Simulation summary

Q: What does HSE06 hybrid DFT give for ordered Hf0.75Zr0.25O2 [P1]?
A: The formation energy is -3.60 eV/atom.

Q: What does r2SCANh give for ZnBe4O5 [I-4]?
A: The formation energy is -2.67 eV/atom.

Task: estimate the DFT (PBEsol) result for V5C4 [I4/m].
Answer: formation energy -0.60 eV/atom

Q: What does r2SCAN meta-GGA give for Lu2CoGe2 [C2/m]?
A: The formation energy is -0.73 eV/atom.